Calculated properties

With r2SCAN+rVV10, we obtain for glassy As3Te5Se2 (remark: a learned potential made the glass) a volumetric mass density of 5.188 g/cm3, a tensile modulus of 17.3 GPa, an average CN of 2.37, an average nearest-neighbor bond length of 2.621 angstrom and a formation energy per atom of 0.0766 eV/atom.

With a learned potential, we obtain for glassy GaGeS (atomic ratio Ga:Ge:S = 7:9:84) a volumetric mass density of 2.319 g/cm3, a number density n of 36.42 atoms/nm³ and a mean coordination number (MCN) of 2.337.